Simulation summary

Compound, Symmetry, Case, experiment, Method, Remark, m_e* [m₀]
ScAlO3, R3m, +2% uniaxial strain along [11-20], -, PBEsol, doubtful, 1.58
ZnGeN2, R-3m, -, -, PBE, -, 0.41
HfZr3O8, P-42m, -3% (110) biaxial strain, -, r2SCAN+D3(BJ), -, 1.33
Sn3N4, P31c, -, -, RPBE, -, 0.11
TiO2, P3121, under uniaxial strain of -1% in the [0001] direction, "unstrained TiO2 (anatase, I41/amd): electron mass 1 m_e (single crystal)", LDA, -, 1.16
SnGeO4, P321, P = 0.5 GPa, -, PBEsol, -, 0.41
Mg4ZrSnO8, P2/m, +3% biaxial strain in the (001) plane, -, PBEsol, -, 0.38
ThTi2O6, C2/m, under uniaxial strain of +1% in the [001] direction, -, PBEsol, doubtful, 1.67
PbSnSSe, Amm2, "uniaxial strain ∥ [100]: -3%, transverse dimensions constant", -, rev-vdW-DF2, -, 0.20
WSSe, P-6m2, -2% (0001) biaxial strain, -, SCAN, -, 0.41
ZnSnO2, Pmm2, -, -, PBE+D3(BJ)+U, -, 0.61
KBiTi2O6, Pmm2, -, -, r2SCAN, -, 1.26